DFT results

Q: What does MACE-MPA-0 (machine-learned potential) give for a neutral In-on-Pd antisite (site 3 of 3) in Ba2Pd4InSn3 [P-4m2] (30-atom cell, from the pure elements)?
A: The formation enthalpy is 0.82 eV.

Q: What does SevenNet-l3i5 (machine-learned potential) give for a neutral Rh vacancy (site 2 of 3) in La2Rh4ZnGa3 [P-4m2] (30-site supercell, all Δμ = 0 relative to the elemental phases)?
A: The formation enthalpy is 1.24 eV.

Q: What does DFT-r2SCAN give for a neutral Sc vacancy (site 1 of 2) in Sc4In3N7 [Immm] (28-site supercell, all Δμ = 0 relative to the elemental phases)?
A: The formation enthalpy is 10.01 eV.

Q: What does DFT-r2SCAN give for a neutral Ag vacancy in Rb2AgCrCl6 [Fm-3m] (40-site supercell, all Δμ = 0 relative to the elemental phases)?
A: The formation enthalpy is 1.43 eV.

Q: What does DFT-HSE06 give for a neutral Au-on-Sc antisite (next to 4 Au, 4 Pt and 6 Sc) in Sc4PtAu3 [Pmmm] (32-atom cell, from the pure elements) (remark: doubtful: it includes the strain energy of another functional's geometry)?
A: The formation enthalpy is 0.32 eV.

Task: estimate the DFT (LDA) result for a neutral Te vacancy (next to 2 Cd and 2 Mg) in MgCd2HgTe4 [Amm2] (32-site supercell, all Δμ = 0 relative to the elemental phases) (remark: doubtful: it includes the strain energy of another functional's geometry).
Answer: formation enthalpy 3.05 eV

Q: What does SevenNet-0 (machine-learned potential) give for a neutral Pt vacancy (site 5 of 5) in Pt5S5Se4Te [P3m1] (45-site supercell, all Δμ = 0 relative to the elemental phases) (remark: doubtful: it includes the strain energy of another functional's geometry)?
A: The formation enthalpy is 1.90 eV.

Task: estimate the PET-MAD-S 1.6 (machine-learned potential) result for a neutral Zr vacancy (site 2 of 2) in Zr3Pd12In [P4/mmm] (32-site supercell, all Δμ = 0 relative to the elemental phases).
Answer: formation enthalpy 4.14 eV

Q: What does MACE-MPA-0+D3(BJ) (machine-learned potential) give for a neutral Ga vacancy (site 5 of 8) in Ga8Te3Se3S2 [Cm] (32-site supercell, all Δμ = 0 relative to the elemental phases)?
A: The formation enthalpy is 1.78 eV.

Q: What does DFT-HSE06 give for a neutral In antisite on the Sb site (site 3 of 3) in In3Al2Sb5 [Cm] (30-site supercell, all Δμ = 0 relative to the elemental phases) (remark: doubtful: it includes the strain energy of another functional's geometry)?
A: The formation enthalpy is 2.30 eV.

Q: What does DFT-PBEsol give for a neutral Ti vacancy (site 2 of 2) in Ti3VO8 [Immm] (36-site supercell, all Δμ = 0 relative to the elemental phases)?
A: The formation enthalpy is 8.92 eV.

Q: What does DFT-PBEsol give for a neutral Au vacancy in RuAuZn2 [P4/mmm] (32-atom cell, from the pure elements)?
A: The formation enthalpy is 1.41 eV.